Calculated properties

compound & space group & system & functional & remark & result & experiment \\
\hline
GeBi4Te7 & P-3m1 & Si substituting for Te (site 2 of 4), 1 in 21 & SevenNet-l3i5 (machine-learned potential) & doubtful: it includes the strain energy of another functional's geometry & substitution energy 2.06 eV & - \\
PtNi$_{2}$Al$_{3}$ & #123 & Cd atom occupying an Al lattice site (Cd$_{Al}$) (14-fold site), sublattice concentration 1/12 & HSE & - & density of states within about 0.4 eV of the Fermi level 0.282 states/eV per atom & - \\
HfV2O6 & C2/m & (110) surface, 12.9 Å film & HSE & - & electron affinity 3.89 eV & - \\
Ga$_{2}$Al$_{2}$NP$_{3}$ & #1 & neutral Ga monovacancy (V$_{Ga}$) (next to 4 P), 32-site supercell, all Δμ = 0 relative to the elemental phases & r2SCAN+D3(BJ) & - & formation energy 4.25 eV & - \\
Nb$_{5}$W$_{3}$ & #123 & (110) face, 6.8 Å slab & r²SCAN & - & mean distance to the nearest neighbour 2.741 Å; distance between the film's outermost nuclei 4.587 Å; shortest distance between two atoms 2.714 Å & - \\
TiV2MoN4 & P3m1 & neutral V vacancy (site 2 of 2), 32-atom cell, from the pure elements & PET-MAD-S 1.6 (machine-learned potential) & - & formation energy 2.48 eV & - \\
CaSn$_{2}$Bi$_{2}$ & #63 & neutral Sn monovacancy (V$_{Sn}$) (site 1 of 2), 30-site supercell, all Δμ = 0 relative to the elemental phases & PET-OMAD-S (machine-learned potential) & doubtful: it relaxed to a cell whose proportions differ from the given one's by over 8% & formation energy 0.60 eV & - \\
Sc$_{2}$Te$_{3}$ & #11 & - & WC & doubtful: the gap is so narrow that the bands may be inverted & mean electron effective mass 0.65 m_e & - \\
Y$_{3}$PtAl$_{3}$Si$_{2}$ & #189 & - & r²SCAN & - & elastic constant C33 209.8 GPa; elastic constant C44 100.1 GPa; Poisson's ratio (Hill average) 0.233; longitudinal speed of sound in a polycrystal 5.867 km/s; transverse speed of sound in a polycrystal 3.461 km/s; elastic Debye temperature 425.5 K & - \\
V$_{5}$RhPt$_{4}$ & #123 & - & r2SCAN+SOC & - & density of states within about 0.2 eV of the Fermi level 0.719 states/eV per atom & - \\
SnCuAg2Se4 & I-42m & neutral Cu antisite on the Ag site, 32-atom cell, from the pure elements & mBEEF & doubtful: it includes the strain energy of another functional's geometry & formation energy -0.16 eV & - \\
CsInBr3 & R-3 & - & HSE & - & calculated widest gap near the Fermi level 1.463 eV; calculated gap between filled and empty levels 1.463 eV & - \\
HfZrAuAg & #99 & (110) face, 9.8 Å slab & HSE & - & work function 4.30 eV & - \\
NiAs-type PtSn & P63/mmc & Fe substituting for Pt, 1 in 16 & r2SCAN+rVV10 & doubtful & net spin moment of the cell 2.277 μB & - \\
Ag$_{6}$ZnGa$_{5}$ & #12 & (010) face, 8.7 Å slab & GAM & doubtful: it includes the strain energy of another functional's geometry & surface energy 0.68 J/m2 & - \\
Hf$_{3}$Ti$_{5}$N$_{8}$ & #166 & - & MS1 & - & density of states within about 0.4 eV of the Fermi level 0.371 states/eV per atom & - \\
Ta$_{7}$Se$_{12}$ & #12 & - & r2SCAN+D3(BJ) & - & lattice constant a 5.951 Å; lattice constant b 10.31 Å; lattice constant c 13.10 Å; density 9.256 g/cm³; mean distance to the nearest neighbour 2.570 Å; β of the conventional cell 98.72 ° & - \\
MgLa$_{2}$IrO$_{6}$ & - & (010) slab, slab thickness of about 8 Å & GGA-PBEsol & - & lattice constant a 5.533 Å; lattice constant b 7.861 Å; mean distance to the nearest neighbour 2.050 Å; height between the outermost atoms 7.597 Å & - \\
HgPtCl6 & C2/m & sheet, 2 layers & SCAN+rVV10 & - & ionization energy 6.99 eV & - \\
ZrSe2Cl2 & C2/m & - & rev-vdW-DF2 & - & formation energy -1.43 eV/atom & - \\
HMgOF & #31 & - & r²SCAN & - & lattice constant a 3.047 Å; lattice constant b 4.997 Å; lattice constant c 4.531 Å; density 2.903 g/cm³; mean distance to the nearest neighbour 1.445 Å; mean distance from Mg to its 6 nearest neighbours 2.054 Å & HMgOF (phase not stated): density 2.743 g/cm³ (X-ray density, X-ray cell volume) \\
Y$_{2}$ScZr$_{3}$N$_{6}$ & #12 & (010) face, 9.8 Å slab & HISS+SOC & - & density of states within about 0.2 eV of the Fermi level 0.356 states/eV per atom & - \\
(11-20)-oriented LuLi2KSb2 surface & P-3m1 & 6.9 Å film & GGA-PBEsol & - & electron affinity 2.71 eV & - \\
AgAlS$_{2}$ & #156 & Co atom occupying an Ag lattice site (Co$_{Ag}$), 25% Co doping & r2SCAN+rVV10 & - & net spin moment of the cell 2 μB; largest spin moment on one atom 1.844 μB & - \\